Computed values

Task: estimate the rev-vdW-DF2 result for pseudomorphic Mo on Ir(111) (remark: the same calculation in r2SCAN+rVV10 missed its lab check on wetting).
Answer: incremental formation energy per atom of layer 1 vs. unstrained bulk metal (negative values indicate wetting) 0.00 eV, incremental formation energy per atom of layer 2 vs. unstrained bulk metal 0.28 eV, incremental formation energy per atom of layer 3 vs. unstrained bulk metal 0.35 eV, change in surface free energy from the first ML at 0 K, with the metal chemical potential set to the bulk metal -0.01 J/m2, average energy per atom to desorb the whole first monolayer as free atoms 6.76 eV and energy per atom to bury the first monolayer beneath the top substrate layer -0.88 eV

Task: estimate the RPBE result for epitaxial Ru strained to the in-plane lattice of Zn(0001) (remark: the same calculation in r2SCAN+rVV10 missed its lab check on wetting).
Answer: incremental formation energy per atom of layer 1 vs. unstrained bulk metal (negative values indicate wetting) 1.05 eV, incremental formation energy per atom of layer 2 vs. unstrained bulk metal -0.05 eV, incremental formation energy per atom of layer 3 vs. unstrained bulk metal -0.08 eV, change in surface free energy from the first ML at 0 K, with the metal chemical potential set to the bulk metal 2.72 J/m2, average energy per atom to desorb the whole first monolayer as free atoms 4.92 eV and energy per atom to bury the first monolayer beneath the top substrate layer -0.68 eV

Q: What does RPBE give for epitaxial Os strained to the in-plane lattice of Al(111) (remark: the same calculation in r2SCAN+rVV10 missed its lab check on wetting)?
A: The incremental formation energy per atom of layer 1 vs. unstrained bulk metal (negative values indicate wetting) is 0.69 eV, the incremental formation energy per atom of layer 2 vs. unstrained bulk metal is 0.31 eV, the incremental formation energy per atom of layer 3 vs. unstrained bulk metal is -0.12 eV, the change in surface free energy from the first ML at 0 K, with the metal chemical potential set to the bulk metal is 1.53 J/m2, the average energy per atom to desorb the whole first monolayer as free atoms is 6.91 eV and the energy per atom to bury the first monolayer beneath the top substrate layer is -1.02 eV.

Task: estimate the GGA-PBEsol result for epitaxial Fe strained to the in-plane lattice of Os(0001) (remark: the same calculation in r2SCAN+rVV10 missed its lab check on wetting).
Answer: incremental formation energy per atom of layer 1 vs. unstrained bulk metal (negative values indicate wetting) 0.12 eV, incremental formation energy per atom of layer 2 vs. unstrained bulk metal 0.08 eV, incremental formation energy per atom of layer 3 vs. unstrained bulk metal 0.28 eV, change in surface free energy from the first ML at 0 K, with the metal chemical potential set to the bulk metal 0.29 J/m2, average energy per atom to desorb the whole first monolayer as free atoms 5.54 eV and energy per atom to bury the first monolayer beneath the top substrate layer 0.17 eV

Task: estimate the GGA-PBEsol result for pseudomorphic Zn on V(100) (remark: the same calculation in r2SCAN+rVV10 missed its lab check on wetting).
Answer: incremental formation energy per atom of layer 1 vs. unstrained bulk metal (negative values indicate wetting) -0.68 eV, incremental formation energy per atom of layer 2 vs. unstrained bulk metal -0.08 eV, incremental formation energy per atom of layer 3 vs. unstrained bulk metal 0.07 eV, change in surface free energy from the first ML at 0 K, with the metal chemical potential set to the bulk metal -1.24 J/m2, average energy per atom to desorb the whole first monolayer as free atoms 2.26 eV and energy per atom to bury the first monolayer beneath the top substrate layer 1.29 eV

Q: What does rev-vdW-DF2 give for pseudomorphic Ta on Hf(0001) (remark: the same calculation in r2SCAN+rVV10 missed its lab check on wetting)?
A: The incremental formation energy per atom of layer 1 vs. unstrained bulk metal (negative values indicate wetting) is 0.85 eV, the incremental formation energy per atom of layer 2 vs. unstrained bulk metal is 0.11 eV, the incremental formation energy per atom of layer 3 vs. unstrained bulk metal is 0.27 eV, the change in surface free energy from the first ML at 0 K, with the metal chemical potential set to the bulk metal is 1.55 J/m2, the average energy per atom to desorb the whole first monolayer as free atoms is 7.41 eV and the energy per atom to bury the first monolayer beneath the top substrate layer is -0.33 eV.

Task: estimate the GGA-PBEsol result for pseudomorphic Al on TiN(111) with 1 ML O in place of the next N layer (remark: the same calculation in r2SCAN+rVV10 missed its lab check on wetting; an idealized termination).
Answer: incremental formation energy per atom of layer 1 vs. unstrained bulk metal (negative values indicate wetting) -0.04 eV, incremental formation energy per atom of layer 2 vs. unstrained bulk metal 0.23 eV, incremental formation energy per atom of layer 3 vs. unstrained bulk metal 0.01 eV, change in surface free energy from the first ML at 0 K, with the metal chemical potential set to the bulk metal -0.08 J/m2 and average energy per atom to desorb the whole first monolayer as free atoms 3.85 eV

Task: estimate the RPBE result for epitaxial Ni strained to the in-plane lattice of Ag(110) (remark: the same calculation in r2SCAN+rVV10 missed its lab check on wetting).
Answer: incremental formation energy per atom of layer 1 vs. unstrained bulk metal (negative values indicate wetting) 1.19 eV, change in surface free energy from the first ML at 0 K, with the metal chemical potential set to the bulk metal 1.51 J/m2, average energy per atom to desorb the whole first monolayer as free atoms 2.95 eV and energy per atom to bury the first monolayer beneath the top substrate layer -0.20 eV

Task: estimate the rev-vdW-DF2 result for epitaxial Fe strained to the in-plane lattice of Mo(110) (remark: the same calculation in r2SCAN+rVV10 missed its lab check on wetting).
Answer: incremental formation energy per atom of layer 1 vs. unstrained bulk metal (negative values indicate wetting) 0.02 eV, incremental formation energy per atom of layer 2 vs. unstrained bulk metal 0.08 eV, incremental formation energy per atom of layer 3 vs. unstrained bulk metal 0.24 eV, change in surface free energy from the first ML at 0 K, with the metal chemical potential set to the bulk metal 0.04 J/m2, average energy per atom to desorb the whole first monolayer as free atoms 5.01 eV and energy per atom to bury the first monolayer beneath the top substrate layer 0.38 eV

Task: estimate the rev-vdW-DF2 result for epitaxial Pd strained to the in-plane lattice of Rh(100) (remark: the same calculation in r2SCAN+rVV10 missed its lab check on wetting).
Answer: incremental formation energy per atom of layer 1 vs. unstrained bulk metal (negative values indicate wetting) -0.35 eV, incremental formation energy per atom of layer 2 vs. unstrained bulk metal -0.01 eV, incremental formation energy per atom of layer 3 vs. unstrained bulk metal 0.04 eV, change in surface free energy from the first ML at 0 K, with the metal chemical potential set to the bulk metal -0.77 J/m2, average energy per atom to desorb the whole first monolayer as free atoms 4.37 eV and energy per atom to bury the first monolayer beneath the top substrate layer 0.60 eV

Q: What does r2SCAN+rVV10 give for pseudomorphic Ta on clean TiN(100) (remark: this method missed its lab check on wetting)?
A: The incremental formation energy per atom of layer 1 vs. unstrained bulk metal (negative values indicate wetting) is 0.95 eV, the incremental formation energy per atom of layer 2 vs. unstrained bulk metal is 0.13 eV, the incremental formation energy per atom of layer 3 vs. unstrained bulk metal is 0.18 eV, the change in surface free energy from the first ML at 0 K, with the metal chemical potential set to the bulk metal is 1.71 J/m2 and the average energy per atom to desorb the whole first monolayer as free atoms is 7.36 eV.

Q: What does rev-vdW-DF2 give for epitaxial Ni strained to the in-plane lattice of Re(0001) (remark: the same calculation in r2SCAN+rVV10 missed its lab check on wetting)?
A: The incremental formation energy per atom of layer 1 vs. unstrained bulk metal (negative values indicate wetting) is -0.16 eV, the incremental formation energy per atom of layer 2 vs. unstrained bulk metal is 0.29 eV, the incremental formation energy per atom of layer 3 vs. unstrained bulk metal is 0.26 eV, the change in surface free energy from the first ML at 0 K, with the metal chemical potential set to the bulk metal is -0.39 J/m2 and the energy per atom to bury the first monolayer beneath the top substrate layer is 0.66 eV.

Task: estimate the GGA-PBEsol result for epitaxial Rh strained to the in-plane lattice of Mo(110) (remark: the same calculation in r2SCAN+rVV10 missed its lab check on wetting).
Answer: incremental formation energy per atom of layer 1 vs. unstrained bulk metal (negative values indicate wetting) -0.57 eV, incremental formation energy per atom of layer 2 vs. unstrained bulk metal 0.51 eV, incremental formation energy per atom of layer 3 vs. unstrained bulk metal 0.19 eV, change in surface free energy from the first ML at 0 K, with the metal chemical potential set to the bulk metal -1.31 J/m2, average energy per atom to desorb the whole first monolayer as free atoms 7.24 eV and energy per atom to bury the first monolayer beneath the top substrate layer 0.61 eV

Q: What does rev-vdW-DF2 give for pseudomorphic Zn on single-layer MoS<sub>2</sub> (remark: the same calculation in r2SCAN+rVV10 missed its lab check on wetting)?
A: The incremental formation energy per atom of layer 1 vs. unstrained bulk metal (negative values indicate wetting) is 0.63 eV, the incremental formation energy per atom of layer 2 vs. unstrained bulk metal is 0.24 eV, the incremental formation energy per atom of layer 3 vs. unstrained bulk metal is 0.14 eV, the change in surface free energy from the first ML at 0 K, with the metal chemical potential set to the bulk metal is 1.17 J/m2 and the average energy per atom to desorb the whole first monolayer as free atoms is 0.47 eV.

Task: estimate the GGA-PBEsol result for pseudomorphic Zr on clean TiN(100) (remark: the same calculation in r2SCAN+rVV10 missed its lab check on wetting).
Answer: incremental formation energy per atom of layer 1 vs. unstrained bulk metal (negative values indicate wetting) -0.07 eV, incremental formation energy per atom of layer 2 vs. unstrained bulk metal 0.08 eV, incremental formation energy per atom of layer 3 vs. unstrained bulk metal 0.00 eV, change in surface free energy from the first ML at 0 K, with the metal chemical potential set to the bulk metal -0.13 J/m2 and average energy per atom to desorb the whole first monolayer as free atoms 6.86 eV

Q: What does r2SCAN+rVV10 give for pseudomorphic Ir/TiN(111) with a clean, Ti-terminated substrate (remark: this method missed its lab check on wetting; the slab's magnetism may be an artefact)?
A: The incremental formation energy per atom of layer 1 vs. unstrained bulk metal (negative values indicate wetting) is -0.77 eV, the incremental formation energy per atom of layer 2 vs. unstrained bulk metal is 1.18 eV, the incremental formation energy per atom of layer 3 vs. unstrained bulk metal is 0.40 eV, the change in surface free energy from the first ML at 0 K, with the metal chemical potential set to the bulk metal is -1.59 J/m2 and the average energy per atom to desorb the whole first monolayer as free atoms is 8.35 eV.

Q: What does GGA-PBEsol give for epitaxial V strained to the in-plane lattice of Al(111) (remark: the same calculation in r2SCAN+rVV10 missed its lab check on wetting)?
A: The incremental formation energy per atom of layer 1 vs. unstrained bulk metal (negative values indicate wetting) is 1.04 eV, the incremental formation energy per atom of layer 2 vs. unstrained bulk metal is -0.21 eV, the incremental formation energy per atom of layer 3 vs. unstrained bulk metal is 0.14 eV, the change in surface free energy from the first ML at 0 K, with the metal chemical potential set to the bulk metal is 2.39 J/m2 and the energy per atom to bury the first monolayer beneath the top substrate layer is -1.15 eV.

Q: What does rev-vdW-DF2 give for pseudomorphic Ir on Ag(111) (remark: the same calculation in r2SCAN+rVV10 missed its lab check on wetting)?
A: The incremental formation energy per atom of layer 1 vs. unstrained bulk metal (negative values indicate wetting) is 1.43 eV, the incremental formation energy per atom of layer 2 vs. unstrained bulk metal is 0.16 eV, the incremental formation energy per atom of layer 3 vs. unstrained bulk metal is 0.15 eV, the change in surface free energy from the first ML at 0 K, with the metal chemical potential set to the bulk metal is 3.14 J/m2, the average energy per atom to desorb the whole first monolayer as free atoms is 6.28 eV and the energy per atom to bury the first monolayer beneath the top substrate layer is -0.43 eV.

Task: estimate the rev-vdW-DF2 result for Cu grown pseudomorphically on the clean (100) surface of cubic TaN (remark: the same calculation in r2SCAN+rVV10 missed its lab check on wetting; depends on the slab's thickness, as the crystal is unstable; includes a change of the substrate itself; a soft, vacancy-free slab, unlike the real crystal; the slab's layers can slide, which moves energies by 0.2 eV).
Answer: incremental formation energy per atom of layer 1 vs. unstrained bulk metal (negative values indicate wetting) 0.76 eV, change in surface free energy from the first ML at 0 K, with the metal chemical potential set to the bulk metal 1.27 J/m2 and average energy per atom to desorb the whole first monolayer as free atoms 2.83 eV

Task: estimate the rev-vdW-DF2 result for pseudomorphic Zr on W(100) (remark: the same calculation in r2SCAN+rVV10 missed its lab check on wetting).
Answer: incremental formation energy per atom of layer 1 vs. unstrained bulk metal (negative values indicate wetting) -1.59 eV, incremental formation energy per atom of layer 2 vs. unstrained bulk metal 0.16 eV, incremental formation energy per atom of layer 3 vs. unstrained bulk metal 0.01 eV, change in surface free energy from the first ML at 0 K, with the metal chemical potential set to the bulk metal -2.54 J/m2, average energy per atom to desorb the whole first monolayer as free atoms 7.95 eV and energy per atom to bury the first monolayer beneath the top substrate layer 2.16 eV

Q: What does RPBE give for pseudomorphic Zn on W(100) (remark: the same calculation in r2SCAN+rVV10 missed its lab check on wetting)?
A: The incremental formation energy per atom of layer 1 vs. unstrained bulk metal (negative values indicate wetting) is -1.30 eV, the incremental formation energy per atom of layer 2 vs. unstrained bulk metal is 0.09 eV, the incremental formation energy per atom of layer 3 vs. unstrained bulk metal is 0.10 eV, the change in surface free energy from the first ML at 0 K, with the metal chemical potential set to the bulk metal is -2.04 J/m2, the average energy per atom to desorb the whole first monolayer as free atoms is 2.04 eV and the energy per atom to bury the first monolayer beneath the top substrate layer is 2.45 eV.

Q: What does r2SCAN+rVV10 give for pseudomorphic Ag on Pt(100) (remark: this method missed its lab check on wetting)?
A: The incremental formation energy per atom of layer 1 vs. unstrained bulk metal (negative values indicate wetting) is -0.54 eV, the incremental formation energy per atom of layer 2 vs. unstrained bulk metal is -0.04 eV, the incremental formation energy per atom of layer 3 vs. unstrained bulk metal is 0.00 eV, the change in surface free energy from the first ML at 0 K, with the metal chemical potential set to the bulk metal is -1.12 J/m2, the average energy per atom to desorb the whole first monolayer as free atoms is 3.71 eV and the energy per atom to bury the first monolayer beneath the top substrate layer is 0.58 eV.